1. N on O's site in amorphous InGaZnO4 of low density (4.75 g/cm³), at an O site originally bonded to Ga at 1.81 Å, In at 2.05 Å, In at 2.21 Å: HSE06 (relaxed in HSE06) (remark: a learned potential made the glass; not checked against measurements, and a related check on crystals missed; one site in one model; may include the glass's own relaxation) U_eff 0.70 eV
2. TiN(111)/orthorhombic Hf₀.₅Zr₀.₅O₂/TiN(111) stack with 5.6 additional O atoms per nm², O atom (bonded to 1 B at 1.49 Å, 3 Hf at 2.17 to 2.27 Å and 1 Zr at 2.65 Å; bonded to the added B; 2.6 Å into the orthorhombic Hf0.5Zr0.5O2 from the electrode's outer plane that the polarization points towards) at interstitial B (1.6 Å into the orthorhombic Hf0.5Zr0.5O2 from the electrode's outer plane that the polarization points towards) in a stack: r²SCAN ΔSCF (remark: atoms' shifts narrowly missed their lab check; one small model of the interface; the oxide has a head-to-head domain wall; includes a wider rearrangement of the stack; atoms move off their sites; the oxide's binding energies are probably too high) oxygen 1s photoelectron binding energy E_b below the Fermi level, calibrated to one experimental reference line 532.11 eV
3. hafnon (HfSiO₄), Cl interstitial (Clᵢ): HSE06 (remark: a lower state may be missing; the host's gap may be too narrow; this method missed its lab check) transition level ε(-/+) measured from the VBM 2.65 eV, transition level ε(-/+) measured down from the CBM 4.57 eV
4. polar o-phase (Pca21) Hf₀.₂₅Zr₀.₇₅O₂ containing uncompensated O vacancies at a site concentration of 1.56%, zero stress, single Zr₂₄Hf₈O₆₃ SQS, single domain, axis 1 ∥ long axis, axis 3 ∥ P (fluorite reference): HSE06 (remark: not checked against measurements) stiffness matrix element C44 92 GPa, stiffness matrix element C55 86 GPa, stiffness matrix element C66 126 GPa
5. a 2-atom Rh cluster on monolayer MoTe2, unreacted with the surface: HSE06+D3(BJ)//r²SCAN+rVV10 (remark: the same calculation in r2SCAN+rVV10 missed its lab check; an atom lies within the surface; a much lower form may have been missed) energy of the heaped or upright form less the flat-lying form -1.28 eV
6. cubic CaF₂ [Fm3̄m, no. 225], vacancy-assisted diffusion of substitutional O on F sites, path: the lowest for long-range travel, charge 0: HSE06 (remark: not checked against measurements) minimum eigenvalue of ΔP_ij = P_ij(saddle) − ⟨P_ij(ground state)⟩, averaged over orientations, P being the elastic dipole tensor (positive for expansion) -4.3 eV, intermediate principal value of the saddle-point elastic dipole tensor relative to the orientation-averaged ground state (positive = expansive) 1.2 eV, highest principal value of the activation elastic dipole tensor (saddle point minus orientation-averaged ground state, positive for expansion) 4.4 eV
7. gaseous Cr(vtms)(CO)5, vtms: vinyltrimethylsilane: ωB97M-V//PBE0-D3(BJ) ground-state spin multiplicity 1
8. isolated slab with 8 metal-atom layers built from bulk ferroelectric Pca21 HfO₂ in the (101) orientation, polar axis along c, 5 H₂O adsorbed on each surface per 36 Å² cell: LDA on r²SCAN+rVV10 geometries (remark: not checked against measurements; includes the effect of the field from its faces' net charge; it may have no barrier to the lower form; only metastable) slab energy in excess of the bulk crystal and free H₂O at 0 K, divided by the total area of both surfaces -1.216 J m-2, formation energy relative to monoclinic P21/c bulk and gas-phase H₂O at 0 K -296.6 meV per cation